At the r²SCAN level, Ni₂AuSi₄ (space group R-3m) shows a volume of 14.0 Å³/atom. According to r²SCAN, AEL-type AlPO₄ has a Bader partial charge averaged over Al sites of 2.61 e, a Bader partial charge averaged over P sites of 3.95 e and a Bader partial charge averaged over O sites of -1.64 e. At the r²SCAN level, Zr₂PdN (space group Cmcm) shows a C11 of 278 GPa, a C12 of 128 GPa, a C13 of 120 GPa, a C22 of 250 GPa, a C23 of 166 GPa and a C33 of 305 GPa. At the r²SCAN+rVV10 level, the 121Sb Mössbauer spectrum of Ca4SbTe2I (space group I4/mmm) shows a Sb Mössbauer isomer shift with respect to InSb of 1.64 mm/s, a quadrupolar coupling constant at the Sb nucleus of 3.28 mm/s, a main component Vzz of the EFG tensor at Sb of -7.49 ×10²¹ V/m² and a quadrupole asymmetry parameter for antimony of 0.00. At the HSE06 level, KBi₃O₄Cl₂ (space group Amm2) shows a computed smallest direct band-gap energy Eg,dir of 3.70 eV, a computed energy gap including spin-orbit interaction of 3.15 eV and a computed minimum direct band gap with spin-orbit coupling of 3.43 eV. According to r²SCAN + SOC, BiOF (space group Pbcm) has a spin-splitting energy ΔE (VB) of 0.00 meV, a valence-band spin-splitting coefficient α of 0.00 eV Å, an energy separation of the spin-split conduction bands of 0.00 meV and a SOC-induced spin-splitting parameter α (conduction band) of 0.00 eV Å. At the r²SCAN+rVV10 level, Sr2Pt2Sb (space group Immm) shows a lightness in the CIE L*a*b* color space of 76, a CIELAB a* (+ red, − green) of -1, a CIELAB b* of 8 and a CIELAB chroma C* of 8. According to r²SCAN, SrPt3Sb2 (space group C2/m) has a plasma frequency of 3.41 eV, a root-mean-square Fermi velocity of 4.62 ×10⁵ m/s, a resistivity–mean free path product (ρλ) of 21.0 ×10⁻¹⁶ Ω m², a minimum plasma energy ħω_p of 2.54 eV, a largest principal value of ωp of 4.60 eV and a resistivity–mean free path product along the best axis of 11.8 ×10⁻¹⁶ Ω m². According to r²SCAN, MgMoRu₂ (space group Fm-3m) has a plasma frequency of 2.74 eV, a root-mean-square Fermi velocity of 5.16 ×10⁵ m/s and a resistivity–mean free path product (ρλ) of 35.6 ×10⁻¹⁶ Ω m². According to r²SCAN, Cu₃B₆O₁₂·H₂O (space group Fdd2) has a volume of 7.9 Å³/atom. According to r²SCAN+rVV10, Sr₂InTeSe₅ (space group Cmc2₁) has a NN In–Se separation of 2.57 Å, a NN Te–Se separation of 2.59 Å and a NN Sr–Se separation of 3.13 Å. According to r²SCAN, Sc₂Pt₂Ga (space group Immm) has a lightness in the CIE L*a*b* color space of 71, a CIELAB a* (+ red, − green) of 5, a CIELAB b* of 4 and a CIELAB chroma C* of 7. At the r²SCAN+rVV10 level, C₅H₅CuN₆O (space group P2₁/c) shows a Bader partial charge averaged over Cu sites of 0.85 e, a Bader partial charge averaged over C sites of 0.75 e, a Bader partial charge averaged over O sites of -1.25 e, a Bader partial charge averaged over N sites of -0.79 e and a Bader partial charge averaged over H sites of 0.27 e. At the HSE06 level, KMo₂O₂Cl₇ (space group C2/c) shows a computed smallest direct band-gap energy Eg,dir of 3.04 eV. According to r²SCAN, Ca₂Rh₃As₂ (space group C2/m) has a NN Rh–As separation of 2.43 Å and a NN Ca–As separation of 2.94 Å. At the r²SCAN level, Pd₃PtAu₂ (space group P4/mmm) shows a K0 of 186 GPa.